DFT results

crystal  system  method  remark  E_max(proposed path) − E(gas-phase reactant) [eV]
elementary step BH2OC(CF3)(CHC(CF3)(O))* → BHOC(CF3)(CHC(CF3)(O))* + H* over the Ir(111) slab  -  optB88-vdW//rev-vdW-DF2  the same calculation in rev-vdW-DF2 missed its lab check; the path may not begin at the reactant's pose; no saddle was found on the path  -2.15
the reaction Al(CH3)3* → Al(CH3)2* + CH3* on Al/Co-terminated CoAl(110) precovered with 3.3 PF3 per nm²  0.91 nm² cell  RPBE//rev-vdW-DF2  no saddle, as the path falls straight to the products; DFT didn't follow the whole path  0.95
reaction Rh(CH2CHCHCH2)(Cp)* → Rh(CH2CHCHCH2)* + (Cp)* on Rh(111) precovered with 1.9 (Cp) per nm²  supercell area of 1.57 nm²  rev-vdW-DF2  this method missed its lab check on clean surfaces' barriers; no saddle, as the path falls straight to the products; the top lies below the separated reactants or products  -1.68
O loss from MoO2Br2* to give MoOBr2* and O* on the Si-terminated (110) facet of Mo3Si already carrying 7.4 Br adatoms per nm²  supercell area of 1.35 nm²  RPBE//rev-vdW-DF2  the layer rearranges into a higher form than its reference, and a lower one may exist; any barrier to entering the layer is left out; no saddle, and the path may rise further  3.04